{"compound": "Hf6InPb", "space_group": "P-6m2", "method": "TM", "remark": "doubtful: the cell and its end members may not have kept one structure", "energy of mixing from Hf3In and Hf3Pb in the P63/mmc structure [meV/atom]": -5.438}